- the gas-phase protolysis TiI4 + HBr → TiBrI3 + HI: CCSD(T)//ωB97X-D3(BJ) (remark: the same calculation in ωB97M-V missed its lab check on activation energies; its basis overbinds saddles with such heavy atoms, so the barrier is probably too low) ΔH‡(298 K) relative to separated reactants on the singlet surface 54.6 kJ/mol
- amorphous In-Ga mixed oxide with a molar In-to-Ga ratio of 1:2, Ga atom (bonded to 5 O; to 4 O without the defect; 2.51 Å from the defect) at interstitial H (charge -1; as a hydroxyl; nearest metals Ga at 2.3 Å, Ga at 2.5 Å, In at 2.5 Å, Ga at 2.9 Å and In at 3.0 Å): HSE06 on r²SCAN geometries (remark: such values missed their lab check; a learned potential made the glass; metals trap two of the electrons, and in HSE06 such forms are almost never as stable as charge +1; includes a lasting rearrangement of the glass) gallium-71 quadrupolar coupling C_Q -18.9 MHz
- the reaction Al(N(CH3)2)I2* → Al(N(CH3)2)I* + I* on Al-terminated D023-ZrAl3(110): harmonic transition-state theory on rev-vdW-DF2 (remark: this method missed its lab check on barriers; no saddle was found on the path) log₁₀(k_−1/s⁻¹), reverse step, per site with θ = 1 for each reacting adsorbate, T = 300 °C 10.5, log10 of the probability of reaction per surface impingement from the gas at 300 °C 0.0
- sublimation Al2(NHtBu)2(NMe2)4(s) → Al2(NHtBu)2(NMe2)4(g), molecular crystal, space group P21/c, Z = 2 in the primitive cell: rev-vdW-DF2 (remark: this method missed its lab check on differences between like compounds; this functional's sublimation energies depend on the pseudopotentials) enthalpy of sublimation at 298 K 132.5 kJ/mol
- monoclinic zirconium oxide [P21/c, #14], Cl_{O}-H_{i} pair, charge -1, spin 1/2, on the O site with 3 Zr at a mean 2.09 Å, about C1 symmetry, nucleus: Zr with 7 O at 2.05 to 2.34 Å and 1 Cl at 3.28 Å, 4.02 Å from the atom with the most spin: r²SCAN on HSE06 geometries (remark: not checked against measurements; the sign means little, as η is near 1) CQ(⁹¹Zr) -28.0 MHz
- free-standing rs-MgO(100) (bulk space group Fm-3m, thickness of 7 cation layers), 3x3 cell, bare film, Be-doped at 1 Mg sites, cell area 79 Å², dopants in the 2nd cation layer: LDA on r²SCAN+rVV10 geometries (remark: not checked against measurements) solution energy (taking up wurtzite BeO and giving off rock-salt MgO) 1.641 eV per Be, change in E_vac(dopant side) − E_vac(far side) due to doping -0.29 eV
- solid Hf(C8H16NO)4 (C8H16NO has SMILES CC(C)N=C([O-])C(C)(C)C), molecular crystal, space group Cc, 2 formula units per primitive cell, hypothetical packing copied from the Zr analogue: r²SCAN-D4//rev-vdW-DF2 (remark: the same calculation in rev-vdW-DF2 missed its lab check on differences between like compounds; melting and decomposition are ignored; this method overstates metal-organics' vapor pressures, on average over tenfold) log10 of the vapor pressure in Pa at 25 °C -5.0, log10 of the vapor pressure in Pa at 200 °C 3.5, log10 of the vapor pressure in Pa at 250 °C 4.9, log10 of the vapor pressure in Pa at 300 °C 6.0, temperature at which the vapour pressure of the solid reaches 1 Torr 432 K
- wurtzite aluminium nitride [P63mc, #186], B_{Al}-Li_{Al} pair, charge -2, atom: B with 4 N at 1.54 to 1.74 Å, part of the defect: r²SCAN ground-state Bader charge of B 2.14 e
- dissociation of adsorbed CHC(O)CC(O)O into adsorbed CHC(O)CCO and O on Ir(100): harmonic transition-state theory on r²SCAN+rVV10//rev-vdW-DF2 (remark: the same calculation in rev-vdW-DF2 missed its lab check on barriers) base-10 logarithm of the forward reaction rate constant in s⁻¹ at 200 °C 6.4, base-10 logarithm of the forward reaction rate constant in s⁻¹ at 300 °C 7.6, base-10 logarithm of the forward reaction rate constant in s⁻¹ at 400 °C 8.4, log₁₀(k_−1/s⁻¹), reverse step, per site with θ = 1 for each reacting adsorbate, T = 300 °C 10.3
- In2O3:Mo (Ia-3, [Mo] = 9.5×10²⁰ cm⁻³, 3.12% of In sites), neutral impurity under periodic boundary conditions, site surrounded by 6 O, site-symmetry group -3, cell held at the undoped r2SCAN lattice, without spin-orbit coupling: r²SCAN (remark: not checked against measurements; another form is close in energy, and other methods may prefer it; dopant states pin the Fermi level, so the carrier count is an estimate) ε̄_d(min) − EV of the Mo d level in the conduction band, minority spin 4.92 eV, bottom of the Mo d level in the conduction band in the minority-spin channel, referenced to the valence band maximum 4.65 eV, top of the minority-spin Mo d level in the conduction band above the valence band edge 5.22 eV, occupancy of the minority-spin Mo d level in the conduction band 0.0 %, share on Mo of the minority-spin Mo d level in the conduction band 55 %
- HfO2(-111) (monoclinic, hydroxylated, terminal OH 2.3/nm², bridging OH 2.3/nm²), band of the Si-O stretch of O bonded to two Hf and Si (one mode per cell) at the reacting site after the step O-H* + SiMe3(NMe2) → O-SiMe3* + HNMe2, computational cell 1.3 nm² in area: r²SCAN+rVV10 (remark: such values missed their lab check in r2SCAN+rVV10; the product may have lower forms) harm. freq. 906 cm^-1, ω_harm (D in place of H) 895 cm^-1
- Ru(Me-amd)2(CO)2 adsorbed on Ru(0001), Me-amd: N,N'-dimethylacetamidinate: rev-vdW-DF2 (remark: this method missed its lab check) adsorption energy E_ads (negative = bound) -4.72 eV, formation energy relative to Ru(s), CH4(g), NH3(g), H2O(g) and H2(g) 8.43 eV
- beta-Ga2O3 [C2/m], Ca on Ga's site next to Fe on Ga's site, in its lowest form at each charge: HSE06 (remark: not checked against measurements) (0/−) level relative to the valence band maximum 1.28 eV, ∂(ε(0/-1) − E_VBM)/∂P 21 meV/GPa, pressure coefficient of EC − ε(0/-1) 25 meV/GPa
- ditungsten nitride [I41/amd, #141], free-standing [110] NW (diameter 0.48 nm), 9 atoms per unit cell, composition W6N3, T = 300 K, transport along the wire axis: RPBE on rescaled r²SCAN geometries (remark: not checked against measurements; partly reconstructed from the ideal cut; functionals differ widely on its moments) ballistic Landauer conductance 1.16 G₀, area-specific ballistic conductance G_bal/A 0.493 ×10¹⁵ S/m², (G_bal/A)/(G_bal/A)_bulk 0.565, CRTA conductivity divided by the bulk value at identical τ 0.357, percentage of ballistic conductance from the spin channel that dominates transport 56 %
- α-quartz GeO2 [P3121], B on Ge's site, net spin 1 μB at charge 0 and 0 μB at charge -1: HISS (remark: such values missed their lab check) ΔE_rel at q = 0, initial geometry q = -1 1.60 eV, ΔE_rel at q = -1, initial geometry q = 0 2.39 eV
- clean Si(001)-2×1, strained by +1.5% in its plane, neutral N atom on Si's site, 2.44 nm² cell: r²SCAN+rVV10 (remark: includes a rearrangement of the surface; the dopant has lost some of that site's bonds) mean N–host bond length d_avg at a site in the second atomic layer 1.84 Å